Relaxed structures from a DFT study of these cases:
- Pt on Si's site with added H near the interface of Si4O5N2 on Si(001)
- Pt on Si's site near the interface of Si4O5N2 on Si(001)

They can include metastable forms and reference structures, such as a clean host or a free molecule. Learned potentials proposed many of the starting structures, and made any amorphous part.

A periodic cell (H6N22O54PtSi153, charge -3, net moment 1 μB), relaxed in r2SCAN:
236
Lattice="11.5491 0 0 0 11.5491 0 -0.5436 -0.5228 28.8671" pbc="T T T"
O 10.91 7.298 0.161
O 0.409 11.342 0.259
O 3.299 11.319 0.295
Si 10.316 11.42 0.503
Si 9.295 3.836 0.567
O 5.138 6.026 0.58
Si 4.563 7.537 0.645
Si 4.94 11.255 0.628
Si 2.202 3.563 0.66
Si 5.196 3.283 0.833
Si 9.469 7.455 1.017
Si 2.269 7.594 1.02
Si 1.847 11.353 1.107
Si 9.556 1.785 1.8
O 5.564 8.086 1.804
Si 5.466 5.238 2.032
Si 1.787 5.527 2.017
Si 9.551 9.592 1.964
Si 5.481 1.453 2.128
Si 1.832 1.829 2.219
Si 9.373 5.512 2.22
Si 5.537 9.669 2.283
Si 1.817 9.433 2.381
Si 7.577 1.729 3.244
Si 11.35 1.857 3.398
Si 7.381 5.614 3.406
Si 11.397 5.569 3.418
Si 7.615 9.655 3.391
Si 3.644 5.566 3.498
Si 11.336 9.462 3.521
Si 3.691 1.73 3.621
Si 3.691 9.57 3.738
Si 7.474 3.657 4.722
Si 7.493 7.612 4.713
Si 7.579 -0.055 4.815
Si 11.369 3.708 4.844
Si 11.343 7.502 4.822
Si 11.357 11.457 4.791
Si 3.686 3.692 4.911
Si 3.688 7.517 4.881
Si 3.641 11.455 5.051
Si 9.399 3.713 6.135
Si 9.397 7.537 6.149
Si 5.655 -0.112 6.227
Si 9.467 -0.096 6.2
Si 1.731 3.694 6.233
Si 5.631 3.689 6.216
Si 1.725 7.543 6.196
Si 5.632 7.564 6.192
Si 1.665 -0.107 6.258
Si 9.409 5.622 7.532
Si 1.7 9.482 7.542
Si 9.427 9.486 7.512
Si 1.713 1.797 7.613
Si 5.617 1.785 7.595
Si 9.439 1.825 7.553
Si 1.731 5.634 7.582
Si 5.63 5.635 7.56
Si 5.606 9.492 7.556
Si 3.67 1.771 8.925
Si 7.532 1.784 8.943
Si 11.339 1.808 8.945
Si 7.527 5.638 8.948
Si 11.335 5.635 8.923
Si 3.682 5.651 8.93
Si 3.639 9.507 8.883
Si 7.527 9.499 8.918
Si 11.339 9.494 8.904
Si 3.644 -0.146 10.286
Si 7.51 -0.138 10.313
Si 11.342 -0.131 10.285
Si -0.175 3.711 10.312
Si 3.674 3.694 10.278
Si 7.503 3.7 10.294
Si -0.191 7.587 10.269
Si 3.646 7.607 10.273
Si 7.513 7.585 10.287
Si 1.717 -0.153 11.648
Si 9.428 3.655 11.63
Si 9.45 7.619 11.632
Si 5.571 7.703 11.626
Si 5.562 -0.156 11.652
Si 9.44 -0.161 11.68
Si 1.769 3.685 11.672
Si 5.579 3.715 11.664
Si 1.721 7.608 11.655
Si 9.468 5.628 12.858
Si 5.504 5.739 12.879
Si 5.535 1.758 13.021
Si 1.769 5.637 12.986
Si 1.875 9.521 13.039
Si 1.752 1.751 13.063
Si 9.433 1.753 13.053
Si 9.437 9.496 13.099
Si 5.49 9.566 13.124
Si 7.497 5.783 14.062
Si -0.214 5.453 14.259
Si -0.19 1.698 14.437
Si 7.467 1.715 14.375
Si 3.684 5.755 14.39
Si -0.104 9.422 14.353
Si 3.667 1.77 14.478
Pt 3.657 9.372 14.533
Si 7.492 9.62 14.484
Si 7.318 3.846 15.289
Si -0.094 7.38 15.538
Si 7.493 7.557 15.616
Si 3.597 3.806 15.734
Si -0.172 -0.258 15.805
Si 3.737 -0.21 15.779
Si -0.267 3.603 15.828
Si 7.599 -0.036 16.045
Si 3.749 7.559 16.003
Si 9.066 3.855 16.741
Si 5.611 4.42 16.802
Si 9.488 7.093 16.754
Si 1.774 0.18 17.005
Si 5.749 6.758 16.986
Si 1.711 6.854 16.959
H 1.705 1.679 17.064
Si 1.692 4.364 17.068
Si 5.545 -0.052 17.292
N 9.292 5.428 17.41
Si 9.675 -0.05 17.453
O 8.312 2.767 17.804
O 1.327 7.796 18.281
O 5.38 10.114 18.251
O 6.032 3.931 18.365
N 9.768 7.631 18.418
O 10.235 1.103 18.536
N 5.661 1.324 18.458
O 6.298 6.915 18.545
O 9.468 10.239 18.477
Si 6.902 2.586 18.61
O 1.976 3.696 18.566
Si 9.708 6.005 18.936
Si 1.841 -0.065 19.337
Si 9.383 8.932 19.416
O 11.133 5.44 19.475
N 3.553 -0.116 19.648
O 3.407 8.657 19.588
Si 4.425 9.93 19.561
Si 1.798 8.36 19.701
Si 4.543 1.304 19.795
Si 7.151 7.041 19.898
Si 10.865 1.312 20.026
N 1.041 1.476 19.968
Si 1.919 3.023 20.032
N 7.8 8.651 20.026
O 7.409 2.311 20.125
N 8.504 5.912 20.136
N 1.18 9.981 20.064
N 3.482 2.513 20.585
O 1.361 7.094 20.729
O 7.555 -0.318 20.826
Si 0.452 5.692 20.824
O 10.361 9.022 20.774
O 5.402 9.684 20.839
O 10.598 -0.006 20.925
O 10.146 2.494 20.894
O 1.327 4.283 20.993
H 6.179 6.822 20.973
Si 7.008 9.727 21.07
Si 7.044 1.173 21.238
Si -0.109 10.191 21.175
N 5.367 1.147 21.365
Si 9.024 5.63 21.732
N 10.753 5.851 22.043
H 2.896 0.512 22.107
Si 3.874 1.602 22.073
O 8.628 4.144 22.242
Si 9.253 2.657 22.256
O 7.999 1.637 22.465
O 8.114 6.672 22.584
O 7.318 9.256 22.611
O 0.528 10.37 22.677
Si 7.236 7.802 23.318
O 5.646 7.41 23.372
O 3.94 2.048 23.648
O 10.18 2.436 23.557
H 1.292 4.765 23.721
Si 10.96 6.154 23.722
O 10.794 7.743 24.068
Si 1.006 10.888 24.159
H 7.081 4.383 24.335
N 0.864 5.463 24.316
O 3.229 8.081 24.333
O 2.514 -0.073 24.376
O 9.658 5.529 24.483
O 0.06 0.554 24.641
Si 4.711 7.507 24.689
Si 3.581 1.041 24.913
Si 10.489 1.671 24.941
N 7.836 7.747 24.925
N 0.878 9.479 25.122
N 7.112 4.952 25.17
Si 8.387 6.086 25.326
Si 10.903 8.753 25.338
O 4.916 0.27 25.415
O 4.603 6.024 25.375
O 9.79 9.918 25.425
Si 2.198 8.5 25.539
O 9.21 0.923 25.598
N 5.377 8.622 25.815
O 11.001 2.792 25.974
Si 1.351 5.549 25.97
Si 7.058 8.832 26.034
N 7.272 10.554 26.017
O 3.03 1.952 26.131
Si 5.736 5.141 26.171
O 1.816 7.078 26.219
Si 8.901 11.017 26.244
O 2.482 4.47 26.387
O 2.962 9.391 26.636
Si 5.93 -0.082 26.654
O 10.88 7.914 26.714
N 5.099 3.67 26.787
N 8.868 6.16 26.949
Si 3.405 3.286 27.018
N 0.003 5.26 27.006
Si 4.451 9.104 27.171
O 6.491 1.299 27.289
Si -0.393 3.617 27.352
O 6.297 6.038 27.413
Si 10.457 6.513 27.43
O 7.449 8.384 27.55
O 9.229 11.007 27.83
Si 6.077 2.75 27.934
N 5.098 10.538 27.875
Si 7.627 6.8 27.961
O 0.74 2.842 28.185
O 4.357 7.876 28.194
O 9.889 3.591 28.314
O 7.442 3.448 28.444
H 1.206 7.326 28.532
N 3.195 2.987 28.722

A periodic cell (H6N22O54PtSi153, charge -3, net moment 1 μB), relaxed in r2SCAN:
236
Lattice="11.5491 0 0 0 11.5491 0 -0.5436 -0.5228 28.8671" pbc="T T T"
O 10.909 7.297 0.154
O 0.407 11.342 0.255
O 3.296 11.32 0.29
Si 10.313 11.422 0.496
Si 9.293 3.835 0.562
O 5.14 6.026 0.579
Si 4.563 7.536 0.642
Si 4.937 11.254 0.624
Si 2.199 3.565 0.66
Si 5.193 3.284 0.831
Si 9.467 7.455 1.01
Si 2.268 7.594 1.014
Si 1.844 11.353 1.104
Si 9.553 1.784 1.795
O 5.56 8.085 1.804
Si 5.466 5.238 2.031
Si 1.785 5.528 2.015
Si 9.548 9.592 1.957
Si 5.477 1.452 2.123
Si 1.828 1.829 2.218
Si 9.372 5.512 2.215
Si 5.534 9.669 2.28
Si 1.814 9.433 2.377
Si 7.573 1.724 3.238
Si 11.344 1.858 3.397
Si 7.382 5.61 3.405
Si 11.395 5.57 3.414
Si 7.612 9.652 3.386
Si 3.642 5.564 3.497
Si 11.332 9.463 3.515
Si 3.687 1.728 3.619
Si 3.688 9.569 3.735
Si 7.471 3.648 4.718
Si 7.492 7.609 4.71
Si 7.575 -0.058 4.811
Si 11.364 3.712 4.842
Si 11.341 7.502 4.817
Si 11.351 11.456 4.789
Si 3.683 3.69 4.909
Si 3.685 7.516 4.878
Si 3.636 11.453 5.049
Si 9.392 3.71 6.133
Si 9.395 7.535 6.145
Si 9.461 -0.099 6.198
Si 1.727 3.693 6.228
Si 5.629 3.684 6.213
Si 1.721 7.541 6.192
Si 5.63 7.559 6.189
Si 5.651 11.433 6.223
Si 1.66 -0.109 6.256
Si 9.388 5.62 7.528
Si 1.695 9.48 7.541
Si 9.424 9.483 7.511
Si 1.71 1.796 7.61
Si 5.615 1.78 7.591
Si 9.448 1.821 7.552
Si 1.723 5.631 7.578
Si 5.624 5.629 7.557
Si 5.602 9.488 7.553
Si 3.666 1.769 8.921
Si 7.538 1.798 8.929
Si 3.676 5.646 8.925
Si 11.317 5.607 8.906
Si 3.635 9.502 8.88
Si 7.522 9.5 8.916
Si 11.336 9.483 8.905
Si 11.346 1.784 8.957
Si 7.51 5.657 8.96
Si 11.315 7.553 10.235
Si -0.175 -0.155 10.31
Si 3.648 -0.149 10.282
Si 7.541 -0.122 10.287
Si -0.176 3.692 10.313
Si 3.67 3.69 10.276
Si 7.502 3.709 10.29
Si 3.624 7.601 10.27
Si 7.471 7.607 10.316
Si 5.593 -0.082 11.605
Si 9.425 3.648 11.63
Si 1.667 7.525 11.604
Si 9.429 7.61 11.629
Si 9.453 -0.166 11.679
Si 1.771 3.632 11.675
Si 5.578 3.756 11.657
Si 5.515 7.768 11.668
Si 1.755 11.312 11.687
Si 9.45 5.62 12.86
Si 5.481 5.776 12.886
Si 5.557 1.804 13.008
Si 1.747 5.587 12.977
Si 1.894 9.358 13.023
Si 1.778 1.695 13.075
Si 9.446 1.747 13.057
Si 9.441 9.487 13.091
Si 5.472 9.719 13.13
Si 7.479 5.803 14.065
Si -0.232 5.42 14.257
Si -0.094 9.375 14.337
Si -0.173 1.663 14.441
Si 7.478 1.739 14.378
Si 3.653 5.75 14.389
Si 3.708 1.777 14.482
Pt 3.676 9.421 14.534
Si 7.491 9.658 14.481
Si 7.301 3.87 15.299
Si -0.132 7.348 15.535
Si 7.45 7.586 15.612
Si 3.591 3.807 15.735
Si 3.909 -0.195 15.783
Si -0.281 3.569 15.83
Si -0.112 11.248 15.796
Si 3.628 7.574 15.973
Si 7.647 -0.009 16.051
Si 9.055 3.859 16.744
Si 9.449 7.098 16.744
Si 5.591 4.456 16.813
Si 1.868 0.107 16.967
H 1.817 1.612 17.009
Si 1.658 6.806 16.963
Si 5.683 6.813 16.979
Si 1.674 4.335 17.063
Si 5.62 -0.013 17.336
Si 9.724 -0.057 17.436
N 9.283 5.434 17.403
O 8.312 2.786 17.826
O 1.322 7.771 18.283
O 5.426 10.142 18.275
O 6.032 3.969 18.373
N 9.757 7.64 18.402
O 10.263 1.109 18.515
N 5.688 1.355 18.498
O 6.284 6.954 18.529
O 9.477 10.25 18.473
Si 6.907 2.629 18.641
O 1.986 3.673 18.558
Si 9.706 6.015 18.925
Si 1.867 -0.073 19.318
Si 9.387 8.94 19.408
O 11.133 5.453 19.466
O 3.42 8.666 19.56
Si 4.444 9.937 19.563
N 3.574 -0.109 19.657
Si 1.812 8.354 19.689
Si 4.556 1.313 19.817
N 1.059 1.463 19.948
Si 7.145 7.059 19.881
Si 10.883 1.306 20.011
Si 1.926 3.016 20.029
N 7.805 8.666 20.023
N 1.196 9.977 20.048
N 8.499 5.926 20.123
O 7.41 2.357 20.16
N 3.487 2.519 20.598
O 1.378 7.092 20.726
O 7.551 -0.3 20.824
Si 0.456 5.696 20.815
O 10.375 9.019 20.76
O 10.61 -0.011 20.907
O 10.164 2.487 20.883
O 5.406 9.683 20.85
O 1.323 4.28 20.978
H 6.178 6.834 20.959
Si 7.014 9.74 21.07
Si -0.094 10.187 21.16
Si 7.051 1.191 21.251
N 5.374 1.159 21.39
Si 9.024 5.637 21.718
N 10.755 5.859 22.032
H 2.9 0.518 22.114
Si 3.876 1.61 22.087
Si 9.271 2.66 22.245
O 8.643 4.146 22.224
O 8.021 1.638 22.472
O 8.113 6.672 22.578
O 7.33 9.263 22.61
O 0.541 10.368 22.664
Si 7.239 7.807 23.311
O 5.649 7.418 23.365
O 10.199 2.446 23.549
O 3.931 2.058 23.662
H 1.295 4.771 23.712
Si 10.959 6.156 23.713
O 10.791 7.744 24.061
Si 1.01 10.884 24.15
H 7.08 4.382 24.329
N 0.862 5.464 24.309
O 3.23 8.081 24.328
O 2.516 -0.075 24.378
O 9.658 5.529 24.475
O 0.061 0.549 24.628
Si 4.713 7.509 24.682
Si 3.578 1.04 24.92
Si 10.495 1.671 24.93
N 7.836 7.747 24.919
N 0.878 9.476 25.114
N 7.112 4.95 25.164
Si 8.386 6.086 25.318
Si 10.903 8.752 25.332
O 4.916 0.271 25.415
O 4.605 6.024 25.366
O 9.79 9.918 25.421
Si 2.198 8.498 25.534
O 9.212 0.924 25.583
N 5.378 8.622 25.811
O 11.008 2.785 25.97
Si 1.349 5.547 25.963
Si 7.059 8.832 26.029
N 7.273 10.555 26.014
O 3.026 1.945 26.142
Si 5.736 5.14 26.165
O 1.817 7.075 26.214
Si 8.902 11.02 26.236
O 2.48 4.468 26.38
O 2.961 9.387 26.633
Si 5.93 -0.082 26.652
O 10.88 7.911 26.707
N 5.096 3.67 26.783
N 8.867 6.159 26.943
Si 3.402 3.286 27.017
N 0.002 5.257 27
Si 4.451 9.103 27.166
O 6.49 1.299 27.289
Si -0.393 3.614 27.346
O 6.296 6.038 27.407
Si 10.456 6.511 27.424
O 7.45 8.384 27.545
O 9.23 11.015 27.822
Si 6.075 2.751 27.932
N 5.097 10.536 27.872
Si 7.626 6.799 27.954
O 0.737 2.843 28.186
O 4.359 7.874 28.191
O 9.884 3.587 28.304
O 7.438 3.451 28.443
H 1.204 7.325 28.527
N 3.192 2.992 28.722

A periodic cell (H6N22O54PtSi153, charge -2), relaxed in r2SCAN:
236
Lattice="11.5491 0 0 0 11.5491 0 -0.5436 -0.5228 28.8671" pbc="T T T"
O 10.908 7.298 0.154
O 3.293 11.323 0.307
O 0.39 11.353 0.287
Si 10.294 11.422 0.493
Si 9.296 3.843 0.562
O 5.136 6.027 0.58
Si 4.563 7.539 0.643
Si 4.936 11.253 0.619
Si 2.191 3.563 0.65
Si 5.192 3.286 0.825
Si 9.464 7.453 1
Si 2.265 7.597 1.01
Si 1.839 11.356 1.113
Si 9.553 1.791 1.804
O 5.552 8.078 1.82
Si 5.463 5.243 2.031
Si 1.786 5.532 2.012
Si 9.543 9.585 1.957
Si 5.474 1.456 2.126
Si 1.829 1.831 2.226
Si 9.371 5.519 2.219
Si 5.526 9.666 2.282
Si 1.809 9.431 2.377
Si 7.57 1.72 3.253
Si 11.343 1.864 3.408
Si 7.38 5.61 3.406
Si 11.397 5.567 3.417
Si 7.606 9.656 3.389
Si 3.64 5.563 3.5
Si 11.328 9.464 3.513
Si 3.687 1.726 3.628
Si 3.681 9.568 3.738
Si 7.477 3.65 4.716
Si 7.487 7.611 4.703
Si 7.571 -0.06 4.817
Si 11.367 3.715 4.849
Si 11.344 7.503 4.809
Si 11.35 11.456 4.787
Si 3.687 3.689 4.911
Si 3.687 7.514 4.874
Si 3.63 11.451 5.052
Si 9.392 3.712 6.136
Si 9.396 7.535 6.135
Si 9.461 -0.095 6.197
Si 1.731 3.69 6.231
Si 5.633 3.678 6.211
Si 1.722 7.539 6.188
Si 5.63 7.558 6.186
Si 5.646 11.432 6.225
Si 1.655 -0.107 6.258
Si 9.385 5.623 7.53
Si 1.694 9.479 7.54
Si 9.429 9.482 7.508
Si 1.709 1.795 7.615
Si 5.616 1.777 7.595
Si 9.448 1.824 7.555
Si 1.728 5.631 7.578
Si 5.634 5.627 7.557
Si 5.604 9.485 7.555
Si 3.666 1.767 8.923
Si 7.539 1.796 8.931
Si 3.682 5.643 8.922
Si 11.319 5.608 8.903
Si 3.636 9.502 8.876
Si 7.525 9.498 8.914
Si 11.338 9.483 8.905
Si 11.345 1.787 8.959
Si 7.512 5.657 8.966
Si 11.319 7.552 10.233
Si -0.173 -0.155 10.308
Si 3.651 -0.151 10.281
Si 7.545 -0.126 10.285
Si -0.177 3.695 10.313
Si 3.672 3.69 10.274
Si 7.505 3.707 10.292
Si 3.629 7.6 10.264
Si 7.474 7.609 10.319
Si 5.597 -0.085 11.605
Si 9.427 3.648 11.632
Si 1.67 7.524 11.601
Si 9.433 7.609 11.63
Si 9.456 -0.168 11.678
Si 1.772 3.635 11.674
Si 5.579 3.755 11.657
Si 5.515 7.771 11.67
Si 1.757 11.312 11.686
Si 9.451 5.62 12.862
Si 5.482 5.776 12.884
Si 5.561 1.802 13.006
Si 1.749 5.588 12.977
Si 1.892 9.358 13.021
Si 1.78 1.696 13.072
Si 9.449 1.746 13.057
Si 9.445 9.486 13.09
Si 5.479 9.722 13.136
Si 7.479 5.805 14.063
Si -0.23 5.42 14.257
Si -0.09 9.374 14.337
Si -0.17 1.663 14.44
Si 7.481 1.737 14.377
Si 3.656 5.749 14.387
Si 3.709 1.775 14.479
Pt 3.677 9.417 14.528
Si 7.495 9.659 14.481
Si 7.302 3.871 15.295
Si -0.13 7.347 15.534
Si 7.454 7.586 15.611
Si 3.593 3.807 15.732
Si 3.91 -0.2 15.78
Si -0.279 3.569 15.829
Si -0.11 11.247 15.795
Si 3.634 7.572 15.974
Si 7.65 -0.009 16.052
Si 9.055 3.858 16.743
Si 9.451 7.096 16.746
Si 5.594 4.455 16.812
Si 1.869 0.103 16.966
H 1.826 1.607 16.997
Si 1.66 6.808 16.963
Si 5.687 6.813 16.98
Si 1.677 4.334 17.064
Si 5.621 -0.017 17.337
Si 9.726 -0.059 17.438
N 9.284 5.433 17.401
O 8.31 2.782 17.817
O 1.325 7.773 18.279
O 5.425 10.137 18.27
O 6.034 3.966 18.367
N 9.758 7.638 18.401
O 10.265 1.108 18.51
N 5.687 1.353 18.492
O 6.282 6.952 18.529
O 9.478 10.246 18.468
Si 6.908 2.625 18.638
O 1.986 3.67 18.554
Si 9.706 6.013 18.926
Si 1.867 -0.076 19.32
Si 9.387 8.938 19.408
O 11.133 5.45 19.463
O 3.42 8.664 19.558
Si 4.444 9.935 19.562
N 3.575 -0.111 19.652
Si 1.813 8.353 19.689
Si 4.556 1.312 19.815
N 1.06 1.461 19.943
Si 7.144 7.059 19.882
Si 10.884 1.306 20.009
Si 1.926 3.014 20.028
N 7.804 8.664 20.021
N 1.196 9.975 20.049
N 8.498 5.925 20.123
O 7.412 2.353 20.155
N 3.487 2.518 20.595
O 1.377 7.089 20.722
O 7.552 -0.301 20.822
Si 0.456 5.693 20.812
O 10.375 9.017 20.758
O 5.406 9.682 20.849
O 10.609 -0.012 20.903
O 10.165 2.487 20.879
O 1.323 4.278 20.976
H 6.177 6.834 20.96
Si 7.015 9.74 21.069
Si 7.052 1.19 21.249
Si -0.095 10.187 21.159
N 5.375 1.16 21.387
Si 9.024 5.635 21.716
N 10.755 5.858 22.031
H 2.903 0.518 22.114
Si 3.877 1.611 22.085
Si 9.272 2.66 22.241
O 8.644 4.145 22.224
O 8.022 1.637 22.47
O 8.114 6.668 22.582
O 7.331 9.262 22.608
O 0.537 10.37 22.665
Si 7.239 7.806 23.308
O 5.648 7.42 23.367
O 10.201 2.445 23.545
O 3.932 2.06 23.662
H 1.316 4.796 23.704
Si 10.959 6.157 23.71
O 10.787 7.745 24.059
Si 1.008 10.886 24.149
H 7.08 4.379 24.332
N 0.862 5.466 24.31
O 3.227 8.084 24.331
O 2.514 -0.074 24.381
O 9.662 5.528 24.48
O 0.059 0.549 24.634
Si 4.711 7.511 24.68
Si 3.576 1.042 24.917
Si 10.492 1.671 24.925
N 7.835 7.747 24.92
N 0.876 9.478 25.116
N 7.112 4.949 25.166
Si 8.387 6.086 25.314
Si 10.902 8.753 25.329
O 4.914 0.276 25.419
O 4.602 6.026 25.368
O 9.788 9.917 25.424
Si 2.196 8.5 25.536
O 9.208 0.926 25.582
N 5.376 8.622 25.814
O 10.998 2.785 25.971
Si 1.349 5.551 25.962
Si 7.058 8.833 26.027
N 7.271 10.556 26.017
O 3.026 1.946 26.144
Si 5.734 5.143 26.162
O 1.818 7.077 26.221
Si 8.899 11.023 26.23
O 2.478 4.471 26.388
O 2.958 9.386 26.641
Si 5.929 -0.079 26.651
O 10.88 7.912 26.707
N 5.095 3.672 26.788
N 8.864 6.158 26.942
Si 3.4 3.288 27.014
N 0.002 5.258 27.002
Si 4.45 9.104 27.165
O 6.489 1.299 27.299
Si -0.397 3.617 27.341
O 6.291 6.035 27.411
Si 10.454 6.513 27.419
O 7.448 8.385 27.547
O 9.225 11.022 27.822
Si 6.075 2.754 27.927
Si 7.622 6.799 27.946
N 5.095 10.54 27.875
O 0.725 2.835 28.188
O 4.366 7.885 28.204
O 9.888 3.597 28.314
O 7.433 3.45 28.461
H 1.204 7.322 28.521
N 3.187 2.992 28.726

A periodic cell (H6N22O54PtSi153, charge -1, net moment 1 μB), relaxed in r2SCAN:
236
Lattice="11.5491 0 0 0 11.5491 0 -0.5436 -0.5228 28.8671" pbc="T T T"
O 10.912 7.301 0.161
O 3.298 11.332 0.312
O 0.392 11.359 0.291
Si 10.297 11.425 0.493
Si 2.194 3.564 0.646
Si 9.297 3.848 0.564
O 5.136 6.031 0.582
Si 4.564 7.543 0.645
Si 4.94 11.257 0.618
Si 5.196 3.288 0.823
Si 9.467 7.457 1.002
Si 2.265 7.603 1.008
Si 1.842 11.361 1.114
Si 9.555 1.796 1.804
O 5.548 8.08 1.828
Si 5.463 5.245 2.029
Si 1.786 5.536 2.008
Si 9.545 9.59 1.956
Si 5.478 1.461 2.129
Si 1.83 1.837 2.226
Si 9.371 5.524 2.22
Si 5.526 9.671 2.281
Si 1.81 9.435 2.375
Si 7.574 1.729 3.255
Si 11.344 1.871 3.406
Si 7.38 5.618 3.405
Si 11.397 5.573 3.415
Si 7.607 9.664 3.385
Si 3.639 5.57 3.497
Si 11.329 9.47 3.511
Si 3.689 1.734 3.626
Si 3.681 9.577 3.736
Si 7.481 3.662 4.718
Si 7.487 7.62 4.698
Si 7.572 -0.053 4.814
Si 11.35 -0.086 4.782
Si 11.365 3.722 4.848
Si 11.344 7.51 4.805
Si 3.687 3.698 4.909
Si 3.687 7.522 4.869
Si 3.63 -0.09 5.05
Si 9.395 3.724 6.143
Si 9.395 7.544 6.13
Si 5.647 -0.106 6.22
Si 9.462 -0.086 6.193
Si 1.73 3.699 6.226
Si 5.634 3.689 6.206
Si 1.722 7.546 6.181
Si 5.629 7.568 6.18
Si 1.654 -0.097 6.253
Si 9.392 5.642 7.537
Si 1.692 9.488 7.53
Si 5.604 9.495 7.546
Si 9.428 9.491 7.502
Si 1.706 1.804 7.607
Si 5.616 1.789 7.588
Si 9.441 1.83 7.555
Si 1.726 5.641 7.573
Si 5.635 5.639 7.55
Si 3.666 1.786 8.909
Si 7.531 1.8 8.935
Si 3.682 5.649 8.909
Si 11.329 5.634 8.914
Si 3.634 9.514 8.862
Si 7.523 9.507 8.907
Si 11.337 9.496 8.896
Si 11.342 1.808 8.95
Si 7.511 5.66 8.961
Si 3.633 7.61 10.242
Si 3.646 -0.135 10.258
Si 7.531 -0.127 10.291
Si 11.352 -0.138 10.288
Si -0.181 3.714 10.309
Si 3.672 3.702 10.268
Si 7.503 3.713 10.291
Si 7.49 7.616 10.305
Si 11.337 7.585 10.25
Si 1.74 -0.165 11.644
Si 5.572 -0.094 11.607
Si 9.426 3.659 11.629
Si 1.706 7.566 11.618
Si 9.439 7.618 11.631
Si 5.522 7.736 11.638
Si 9.446 -0.154 11.678
Si 1.77 3.675 11.663
Si 5.577 3.745 11.652
Si 9.459 5.629 12.859
Si 5.494 5.763 12.879
Si 5.554 1.793 13.006
Si 1.755 5.621 12.98
Si 1.885 9.469 12.998
Si 1.759 1.739 13.057
Si 9.44 1.759 13.054
Si 9.439 9.497 13.086
Si 5.469 9.667 13.1
Si 7.488 5.801 14.06
Si -0.223 5.439 14.256
Si -0.18 1.687 14.434
Si 7.474 1.729 14.375
Si 3.67 5.76 14.377
Si -0.091 9.403 14.362
Si 3.686 1.769 14.454
Pt 3.67 9.348 14.536
Si 7.481 9.64 14.498
Si 7.311 3.864 15.285
Si -0.114 7.361 15.54
Si 7.477 7.569 15.618
Si 3.596 3.806 15.734
Si -0.146 -0.269 15.799
Si 3.823 -0.223 15.771
Si -0.276 3.587 15.827
Si 7.631 -0.019 16.049
Si 3.697 7.543 16.051
Si 9.058 3.857 16.741
Si 5.607 4.428 16.807
Si 9.471 7.093 16.764
Si 1.818 0.102 16.99
H 1.841 1.606 17.003
Si 1.666 6.82 16.981
Si 5.74 6.774 17
Si 1.681 4.335 17.069
Si 5.598 -0.061 17.321
N 9.29 5.428 17.406
Si 9.701 -0.06 17.455
O 8.306 2.761 17.788
O 5.402 10.101 18.249
O 1.315 7.779 18.287
O 6.031 3.931 18.358
N 9.768 7.628 18.413
O 10.249 1.103 18.518
N 5.665 1.324 18.452
O 6.298 6.919 18.547
O 9.473 10.23 18.466
Si 6.905 2.587 18.613
O 1.982 3.662 18.551
Si 9.711 6.001 18.939
Si 1.857 -0.088 19.342
Si 9.387 8.928 19.42
O 11.141 5.439 19.465
N 3.569 -0.128 19.634
O 3.413 8.646 19.56
Si 4.436 9.915 19.561
Si 1.806 8.345 19.708
Si 4.549 1.296 19.801
N 1.053 1.452 19.943
Si 7.154 7.038 19.907
Si 10.875 1.301 20.018
Si 1.925 3.004 20.029
N 7.804 8.648 20.024
O 7.416 2.308 20.121
N 8.506 5.908 20.133
N 1.192 9.967 20.066
N 3.487 2.501 20.581
O 1.375 7.077 20.728
O 7.556 -0.322 20.813
Si 0.456 5.679 20.823
O 10.372 9.012 20.768
O 5.407 9.671 20.838
O 10.6 -0.02 20.904
O 10.16 2.486 20.882
O 1.326 4.265 20.975
H 6.176 6.817 20.974
Si 7.014 9.724 21.073
Si 7.055 1.168 21.238
Si -0.102 10.183 21.177
N 5.376 1.144 21.362
Si 9.028 5.624 21.733
N 10.758 5.846 22.039
H 2.911 0.502 22.104
Si 3.883 1.596 22.078
Si 9.268 2.652 22.249
O 8.636 4.135 22.23
O 8.017 1.628 22.457
O 8.116 6.668 22.579
O 7.327 9.254 22.611
O 0.529 10.377 22.676
Si 7.239 7.799 23.318
O 5.65 7.412 23.371
O 10.199 2.433 23.546
O 3.944 2.048 23.65
H 1.294 4.758 23.727
Si 10.965 6.153 23.72
O 10.798 7.74 24.066
Si 1.009 10.89 24.162
H 7.08 4.378 24.337
N 0.867 5.462 24.316
O 3.231 8.085 24.334
O 2.519 -0.073 24.377
O 9.66 5.526 24.478
O 0.066 0.555 24.651
Si 4.712 7.509 24.685
Si 3.582 1.04 24.915
Si 10.492 1.671 24.935
N 7.84 7.743 24.924
N 0.88 9.479 25.122
N 7.114 4.948 25.171
Si 8.39 6.082 25.321
Si 10.905 8.753 25.335
O 4.919 0.275 25.418
O 4.602 6.025 25.374
O 9.791 9.917 25.424
Si 2.2 8.502 25.539
O 9.207 0.926 25.587
N 5.38 8.621 25.816
O 10.989 2.796 25.973
Si 1.354 5.552 25.968
Si 7.062 8.832 26.03
N 7.274 10.555 26.017
O 3.032 1.95 26.136
Si 5.736 5.144 26.166
O 1.818 7.08 26.222
Si 8.902 11.021 26.232
O 2.481 4.472 26.394
O 2.962 9.387 26.644
Si 5.935 -0.078 26.651
O 10.879 7.916 26.714
N 5.099 3.671 26.79
N 8.869 6.155 26.949
Si 3.405 3.287 27.013
N 0.008 5.261 27.009
Si 4.455 9.106 27.166
O 6.494 1.3 27.3
Si -0.395 3.621 27.345
O 6.294 6.035 27.416
Si 10.459 6.515 27.425
O 7.453 8.385 27.55
O 9.227 11.021 27.824
Si 6.081 2.754 27.926
Si 7.625 6.8 27.949
N 5.099 10.543 27.876
O 0.728 2.832 28.186
O 4.372 7.891 28.21
O 9.896 3.604 28.326
O 7.437 3.452 28.462
H 1.203 7.331 28.521
N 3.191 2.99 28.726
